{"formula": "Co2FeAl", "sg": "Fm-3m", "xc": "DFT (PBEsol)", "theoretical band gap Eg [eV]": 0.00}